Within HSEsol, Mo2Se3Te in Pm, monoclinic (remark: doubtful: the average over energy may be far from the value at the Fermi level itself, and can even change the other way) is found to have a density of states within about 0.4 eV of the Fermi energy of 0.130 states/eV per atom. The point defect Zn_Pd in Pd2MgCaSi2 in P-3m1, trigonal (sublattice concentration 1/18) was studied in PBEsol, where its density of states within about 0.4 eV of the Fermi energy equals 0.418 states/eV per atom. RhIrMo2 in Pmm2, orthorhombic was studied in HISS, where its density of states within about 0.4 eV of the Fermi energy equals 0.601 states/eV per atom. The point defect Cl_N (site 2 of 3) in Zr4Hf3N7 in R3, rhombohedral (sublattice concentration 1/14) was studied in r2SCAN-L, where its density of states within about 0.4 eV of the Fermi energy equals 0.348 states/eV per atom. The neutral point defect Cu_Zr in Cu4AuZr in F-43m, cubic (periodic cell with 24 atoms) was studied in AM05, where its density of states within about 0.4 eV of the Fermi energy equals 0.457 states/eV per atom. The neutral point defect V_Zr in Zn4TiZr in F-43m, cubic (periodic cell with 24 atoms) was studied in HSE06, where its density of states within about 0.4 eV of the Fermi energy equals 0.361 states/eV per atom, its spin polarization near the Fermi level equals -9.05 % and its maximum spin magnetic moment on a single atom equals 1.456 Bohr magnetons. Within WC, the point defect Ni_Mn in Heusler AlRh2Mn (sublattice concentration 1/8) is found to have a density of states within about 0.4 eV of the Fermi energy of 0.596 states/eV per atom, a spin polarization near the Fermi level of 58.29 %, a net spin magnetization integrated over the cell of 30.3 Bohr magnetons and a maximum spin magnetic moment on a single atom of 3.421 Bohr magnetons. Within HSE06, the neutral point defect V_Sc in ZnSc3O in Pm-3m, cubic (periodic cell with 40 atoms) is found to have a density of states within about 0.4 eV of the Fermi energy of 0.336 states/eV per atom. Within HSE12, the point defect Si_Ru in RuB2 in Pmmn, orthorhombic (dopant: Si, 6.25%) is found to have a density of states within about 0.4 eV of the Fermi energy of 0.138 states/eV per atom. Within BEEF-vdW, the point defect W_Ta in Mo3Ta in P4/nmm, tetragonal (sublattice concentration 1/8) is found to have a density of states within about 0.4 eV of the Fermi energy of 0.513 states/eV per atom. The point defect Pt_Au in Au2Ti in I4/mmm, tetragonal (sublattice concentration 1/18) was studied in PBEsol, where its density of states within about 0.4 eV of the Fermi energy equals 0.689 states/eV per atom, its spin polarization near the Fermi level equals 8.78 %, its net spin magnetization integrated over the cell equals 1.168 Bohr magnetons and its maximum spin magnetic moment on a single atom equals 0.286 Bohr magnetons. Zn2Pd12NbTa in I4/mmm, tetragonal was studied in SOGGA, where its density of states within about 0.4 eV of the Fermi energy equals 0.497 states/eV per atom and its alloy formation enthalpy from the P4/mmm parent compounds TaPd6Zn and NbPd6Zn equals 0.115 meV atom⁻¹. Re substituting for Ti in C15 TiCo2 in Fd-3m (25% Re) was studied in SCAN+rVV10, where its density of states within about 0.4 eV of the Fermi energy equals 1.045 states/eV per atom, its spin polarization near the Fermi level equals -30.96 %, its net spin magnetization integrated over the cell equals 10.33 Bohr magnetons and its maximum spin magnetic moment on a single atom equals 1.485 Bohr magnetons. Within PBEsol, the point defect Ni_Co in Co2YSiP in I4mm, tetragonal (sublattice concentration 1/10) is found to have a density of states within about 0.4 eV of the Fermi energy of 0.646 states/eV per atom, a spin polarization near the Fermi level of 9.24 %, a net spin magnetization integrated over the cell of 3.678 Bohr magnetons and a maximum spin magnetic moment on a single atom of 0.430 Bohr magnetons. Within r2SCAN+rVV10, the point defect Pt_Au (6-fold site) in In2ZnAu7Sb2 in Fmmm, orthorhombic (sublattice concentration 1/14) is found to have a density of states within about 0.4 eV of the Fermi energy of 0.331 states/eV per atom. Nb4SiC2 in Cmcm, orthorhombic was studied in r²SCAN, where its density of states within about 0.4 eV of the Fermi energy equals 0.388 states/eV per atom. Within PBEsol, the point defect P_C (site 2 of 2) in Hf5C3Sn2 in C2/m, monoclinic (sublattice concentration 1/9) is found to have a density of states within about 0.4 eV of the Fermi energy of 0.312 states/eV per atom. The point defect Os_Fe (next to 4 Fe and 4 Si) in Fe3Si in Fm-3m, cubic (sublattice concentration 1/24) was studied in PBEsol, where its density of states within about 0.4 eV of the Fermi energy equals 0.888 states/eV per atom, its spin polarization near the Fermi level equals 18.16 %, its net spin magnetization integrated over the cell equals 37.13 Bohr magnetons and its maximum spin magnetic moment on a single atom equals 2.514 Bohr magnetons. Within HSE06, Ti2NbSi2C5 in P3m1, trigonal is found to have a density of states within about 0.4 eV of the Fermi energy of 0.252 states/eV per atom. La3ZnO6 in Cmc21 was studied in r2SCAN+SOC, where its density of states within about 0.4 eV of the Fermi energy equals 0.886 states/eV per atom. Ni2YCaAs2 in P-3m1, trigonal was studied in SCAN, where its density of states within about 0.4 eV of the Fermi energy equals 0.487 states/eV per atom. Within PBEsol, Zn4MgSr2Si3 in P-4m2, tetragonal is found to have a density of states within about 0.4 eV of the Fermi energy of 0.256 states/eV per atom. The point defect Si_Ga (site 3 of 4) in AlGa4N2P3 in R3m, rhombohedral (sublattice concentration 1/12) was studied in r²SCAN, where its density of states within about 0.4 eV of the Fermi energy equals 0.116 states/eV per atom. The neutral point defect Ag_Cu (next to 6 Ag and 5 Cu) in Cu4Ag3 in P1, triclinic (periodic cell with 35 atoms) was studied in r²SCAN, where its density of states within about 0.4 eV of the Fermi energy equals 0.275 states/eV per atom. Sr2RuRhSi2 in P-4m2 was studied in r²SCAN, where its density of states within about 0.4 eV of the Fermi energy equals 0.491 states/eV per atom. Within vdW-DF-cx, Ni5InP in P4/mmm is found to have a density of states within about 0.4 eV of the Fermi energy of 0.429 states/eV per atom. A substitutional vanadium impurity at the molybdenum site (6-fold site) in T1-Mo5Si3 (dopant: V, 10%) was studied in OFR2, where its density of states within about 0.4 eV of the Fermi energy equals 0.617 states/eV per atom. The neutral point defect V_Sr (12-fold site) in Ga2Au4Mg2Sr3 in P-3m1, trigonal (periodic cell with 33 atoms) was studied in WC, where its density of states within about 0.4 eV of the Fermi energy equals 0.497 states/eV per atom. Within LDA, AlV5 in Cmmm, orthorhombic is found to have a density of states within about 0.4 eV of the Fermi energy of 1.115 states/eV per atom. The neutral point defect V_Pt in Pt2Mo in Cmcm, orthorhombic (periodic cell with 36 atoms) was studied in r²SCAN, where its density of states within about 0.4 eV of the Fermi energy equals 0.574 states/eV per atom. Within r²SCAN, a neutral Hf-on-Cu antisite (12-fold site) in Hf3Cu4Si2 in P-62m (27-atom cell) is found to have a density of states within about 0.4 eV of the Fermi energy of 0.419 states/eV per atom. The neutral point defect V_Nb (site 2 of 3) in Nb3Ti4 in P21/m, monoclinic (periodic cell with 28 atoms) was studied in HSE06, where its density of states within about 0.4 eV of the Fermi energy equals 1.021 states/eV per atom.